Crystal	Symmetry	Case	Method	Remark	Result
MgTi₃Ru₄	R-3m, No. 166	ε_biax = -1% in the (0001) plane	DFT (r2SCAN)	-	cell parameter a 4.306 Å; lattice parameter c 21.35 Å; volumetric mass density 8.318 g/cc; mean nearest-neighbour distance 2.610 Å; shortest bond length from Ru to its first coordination sphere 2.590 Å; maximum distance from Ru to its first-shell neighbors 3.038 Å
carbon diselenide	Pbcn, No. 60	-	rVV10	doubtful	average electron effective mass 0.97 m_0
Hf₂NbS₅Te	Cm, No. 8	[100] axis strained uniaxially by -1.5%	DFT (r2SCAN)	-	computed E_gap 0.00 eV
LuAlH₆	R-3m, No. 166	-	HSEsol	-	computed E_gap 2.78 eV
VRhCoIr	Pmmm	+0.8% biaxial strain in the (001) plane	DFT (r2SCAN)	-	computed E_gap 0.00 eV
RuCoNi2	Imm2	+1.5% uniaxial strain along [001], other dimensions held	PET-OMat-S (machine-learned potential)	-	E(ε) − E(0) 2.611 meV/atom; uniaxial normal stress (compression negative) 4.668 GPa
Al₃B₅N₅As₃	P3m1, No. 156	-	PET-OMAD-S (machine-learned potential)	-	enthalpy of formation -0.36 eV per atom
VPtSe₃Te	C2/m, No. 12	-	rev-vdW-DF2	-	cell parameter a 11.37 Å; lattice parameter b 7.254 Å; lattice parameter c 6.449 Å; volumetric mass density 7.627 g/cc; mean nearest-neighbour distance 2.554 Å; conventional unit cell angle β 90.60 degrees